Simulation summary

| Crystal | System | Functional | Remark | Quadrupole coupling C_Q of ¹⁷O [MHz] | Field-gradient asymmetry η |
|---|---|---|---|---|---|
| InGaZnO4 (amorphous, low density, 5.53 g/cm³) | O atom (bonded to 1 In, 1 Ga and 1 Zn; 3.87 Å from the defect) at interstitial H (charge -1; as H on metal; nearest metals In at 1.7 Å, Ga at 2.9 Å, In at 2.9 Å, Ga at 3.4 Å and Ga at 3.5 Å) | r2SCAN | such values missed their lab check; a learned potential made the glass; usually not the lowest form at this charge; includes a lasting rearrangement of the glass | 4.12 | 0.69 |